DFT results

- CuC2N3 (Cmcm), uniaxially strained by +1% along [001]: r²SCAN+D3(BJ) average electron effective mass 0.36 m_e
- C22H12N2O2S (P-1), at 2 GPa: TM (remark: doubtful) average electron effective mass 4.20 m_e
- Zn3Se2Te (I-4m2), uniaxially strained by +3% along [100]: MN15-L average electron effective mass 0.13 m_e
- InGaF6 (R-3): hybrid DFT (HSE06) average electron effective mass 0.49 m_e
- LiIrS2 (P-3m1): WC (remark: doubtful) average electron effective mass 0.42 m_e
- LiZrPtGa (F-43m): hybrid DFT (HSE06) average electron effective mass 1.48 m_e
- wurtzite GaP (P63mc), +3.38% shear strain between [1-100] and [11-20]: LMBJ average electron effective mass 0.37 m_e; vs expt.: GaP (F-43m): electron mass = 0.25 m_e (n-type, cyclotron mass, B along [100], pulsed-field cyclotron resonance)
- CsGaTe2 (cesium gallium telluride) (Ama2): mBJ average electron effective mass 1.01 m_e